Computed values

[SevenNet-l3i5 (machine-learned potential)] Li2Ce (Fd-3m) (remark: without LO-TO splitting): highest zone-center phonon = 421 cm-1
[PBEsol] LiZnSn₂ (P-3m1): formation energy = -0.11 eV/atom
[PBEsol] Ba₃Si₆N₂O₁₂ (P-3): hole mass (harmonic mean over directions) = 1.827 m_e
[PBE] LiC (Immm), -2.25% biaxial (100) strain at constant perpendicular cell length: static dielectric constant = 6.0